DFT results

crystal & symmetry & system & method & remark & electronic DOS in a window of about ±0.4 eV centered on the Fermi energy [states/eV per atom] \\
\hline
W2IrPt & P4/mmm & neutral Pt-on-W antisite, 36-atom cell & PBEsol & - & 0.672 \\
cubic Cu5Pd5B2 & F-43m & neutral Va(Cu) defect (14-fold site), 24 atoms/cell & PBEsol & - & 0.350 \\
rhombohedral ordered InTe0.5Se0.5 & R-3m & P(Se) defect, x_P = 25% & OFR2 & doubtful: the k-mesh, or the interpolation on it, may be too coarse & 0.358 \\
orthorhombic NiRu3Zr2Si3 & Amm2 & - & MS1 & - & 0.582 \\